DFT results

Formula & Symmetry & Case & Theory & Remark & Result \\
\hline
In₂Ga₅P₇ & R3m & (0001) plane strained biaxially by +1.5%, remaining dimensions unchanged & DFT-PBE & - & mean nearest-neighbour (NN) spacing 2.420 angstrom; min. Ga–1NN distance 2.386 angstrom; longest center-to-vertex distance in the Ga coordination polyhedron 2.453 angstrom \\
WSO₆ & P4mm & - & DFT-PBE & doubtful & cell parameter along the c axis 4.360 angstrom \\
Au₈S & F4̄3m & - & PET-OMAD-S (machine-learned potential) & - & E_f 0.31 eV/atom \\
HfNbO4 & Pmmn & - & PW91 & doubtful & D(E) averaged from about 0.4 eV below to about 0.4 eV above E_F 0.525 states/eV per atom \\
Sc₂InAlN₄ & R3̄m & (0001) plane strained biaxially by +2.4%, remaining dimensions unchanged & DFT-PBEsol & - & conduction-band effective mass 0.54 m0 \\
GeSi₂ & P3m1 & - & HSE03 & - & calculated direct band gap 1.117 eV \\
CuAu-ordered GaAlAs2 & P-4m2 & - & DFT-PBE & - & calculated E_g 0.85 eV \\
vanadium diselenide & - & freestanding sheet & DFT-PBE & - & mean nearest-neighbour (NN) spacing 2.506 angstrom; separation of the outermost nuclei along the surface normal 3.200 angstrom; length of lattice vector a 3.341 angstrom; mean bond length between the V site and its 6 nearest neighbours 2.506 angstrom \\